Computed values

compound	system	functional	remark	Ga 2p chemical shift in binding energy, referenced to the average of all Ga sites in the defect-free film [eV]
low-density amorphous InGaZnO4 (4.75 g/cm³)	Ga atom (neighbours O at 1.85, 1.85 and 1.88 Å; H at 1.64 Å; nearest metal Ga at 3.03 Å; 1.64 Å from the defect) at an O vacancy holding two H (charge +2; as one H on metal and a hydroxyl; the missing O was bonded to 1 In, 1 Ga and 1 Zn; nearest metals Ga at 1.8 Å, In at 2.1 Å, Zn at 2.6 Å, Ga at 3.1 Å and Zn at 3.8 Å)	HSE06 ΔSCF on r2SCAN geometries	not checked against measurements; a learned potential made the glass; without the cell's charged background, about 0.2 eV higher per unit of positive charge	1.01
amorphous Ga2O3	Ga atom (with a share of the trapped electrons; neighbours O at 1.88, 1.96 and 2.02 Å; nearest metal Ga at 2.51 Å; 1.89 Å from the defect) at an O vacancy (charge 0; the missing O was bonded to 3 Ga; nearest metals Ga at 1.2 Å, Ga at 1.9 Å, Ga at 2.5 Å, Ga at 3.3 Å and Ga at 3.4 Å)	HSE06 ΔSCF on r2SCAN geometries	not checked against measurements; a learned potential made the glass; includes a lasting rearrangement of the glass	0.13